Calculated properties

formula & space group & system & method & result \\
\hline
TiGa & I41/amd & (001) surface, 4.8 Å film & DFT (LDA) & density of states within about 0.2 eV of the Fermi level 1.421 states/eV per atom \\
(001)-oriented TiNiSi-type MnCoGe surface & - & 14.0 Å thin film & DFT (PBEsol) & net magnetic moment 1.24 μB/atom \\
Pb5Sn2S5Se2 & #8 & neutral Se-on-S antisite defect (Se_S) (site 2 of 5), 42 atoms per supercell & hybrid DFT (HSE06) & mean outward shift of the defect site's first shell of neighbours 0.057 Å; largest shift of a host atom 0.059 Å \\
(11-20)-oriented TiTa6Nb2 surface & #164 & 6.9 Å thin film & DFT (r2SCAN) & work function 4.83 eV \\